Au$_2$SiS$_3$ [Cc] was studied in vdW-DF-C09, where its electron effective mass equals 0.48 m_e.
Sc$_2$Lu$_2$S$_4$BrCl$_3$ [Fmm2] was studied in r²SCAN+D3(BJ), where its density equals 4.209 g/cm³, its mean distance to the nearest neighbour equals 2.577 Å, its lattice constant a equals 7.562 Å, its lattice constant b equals 10.35 Å, its lattice constant c equals 15.21 Å and its mean distance from Br to its 2 nearest neighbours equals 2.724 Å.
tetragonal CsN$_3$ [I4/mcm] was studied in r²SCAN+D3(BJ)-ATM, where its formation energy equals -0.23 eV/atom. When it is measured, the formation enthalpy is -2.4 kcal/mol (298 K).
Within OFR2, Ni$_2$CoFe [P4/mmm] ((001)-plane biaxial strain: -1%) is found to have a magnetic moment of 1.39 μB/atom.